DFT-HSE06 gives Ba$_{2}$SrZn$_{2}$ (#164) a density of states within about 0.2 eV of the Fermi level of 1.046 states/eV per atom, a shear modulus (Hill average) of 8.61 GPa, a Young's modulus (Hill average) of 21.43 GPa, an elastic constant C11 of 27.42 GPa, an elastic constant C12 of 8.72 GPa and an elastic constant C13 of 9.96 GPa. DFT-PBEsol gives Ga$_{3}$N$_{2}$As (#156) (+2% equibiaxial strain in (10$\bar{1}$0), other strain components zero) a calculated band gap of 0.0 eV. OFR2 gives Ti2Se3 (R-3c) a volume of 20 Å³/atom. AM05 predicts that PdGa (Pm-3m) has a density of states within about 0.2 eV of the Fermi level of 0.329 states/eV per atom and a mean Fermi velocity of 8.892 10⁵ m/s. DFT-PBEsol gives Fr$_{2}$Na$_{3}$Br$_{2}$Cl$_{3}$ (#8) (remark: doubtful) a hole mass (harmonic mean over directions) of 3.618 m_e. DFT (LDA) predicts that Cu$_{2}$CrS$_{4}$ (#121) (at 2 gigapascals) has a volume of 17 Å³/atom. DFT (LDA) gives Ag2PbSiS2Se2 (Fmm2, #42) (remark: doubtful: it includes the strain energy of another functional's geometry) an energy of formation of -0.4 eV/atom. HSE06+D3(BJ) predicts that stibnite (Sb2S3) (Pnma) has an energy of formation of -0.4 eV/atom. As measured, Sb2S3 (Pnma) has a formation enthalpy of -0.30057 eV/atom (antimonite, 298 K). DFT-PBEsol predicts that MnTiF$_{6}$ (#225) (uniaxial strain ∥ [111]: -1%) has a largest spin moment on one atom of 4.301 μB, an energy relative to the unstrained cell of 0.197 meV/atom and a uniaxial stress, positive in tension of -0.405 GPa. PET-OMat-S (machine-learned potential) gives YCuSn (P4/nmm) an elastic constant C44 of 31.06 GPa, a Poisson's ratio (Hill average) of 0.281, a longitudinal speed of sound in a polycrystal of 4.293 km/s, a transverse speed of sound in a polycrystal of 2.370 km/s and an elastic Debye temperature of 279.7 K. DFT-PBEsol gives MgHfIr$_{2}$ (#71) a volume of 16 Å³/atom. DFT-r2SCAN predicts that Fe2AlGa3O8 (R-3m) (remark: not the ground state) has a largest spin moment on one atom of 3.405 μB. DFT (LDA) predicts that Na$_{2}$TlInCl$_{4}$ (#10) has a volume of 25 Å³/atom. OFR2 gives Cs$_{3}$K$_{2}$AgSb$_{2}$ (#166) (biaxially strained by -1.5% in the (0001) plane) a calculated band gap of 1.5 eV. DFT-PBEsol gives Sr$_{3}$Y$_{2}$O$_{6}$ (#139) a volume of 17 Å³/atom. SCAN gives Al$_{2}$PAs (#160) (biaxially strained by +0.75% in the (0001) plane) a calculated smallest direct gap of 2.618 eV.